DFT results

formula, system, method, remark, result
decomposition of surface-bound HCHO to surface-bound HCO and H on Ir(111) with 2.9 coadsorbed PF3 per nm², A = 1.03 nm², RPBE//rev-vdW-DF2, any barrier to entering the layer is left out; the saddle is mainly another motion than the bond's breaking, energy of the transition state relative to the gas-phase reactant -0.11 eV
"trifluoroacetylacetone (enol) adsorbed on Si(111), with one H on each top Si atom", "coverage 0.87 per nm², reacted: C5H6O2F3 (with H from the surface, on Si), 1 O-H bond opened and 1 O-H bond formed", HSE06-D3//r²SCAN+rVV10, not checked against measurements; other products may be lower, reactive adsorption energy from the gas (negative if exothermic) -1.49 eV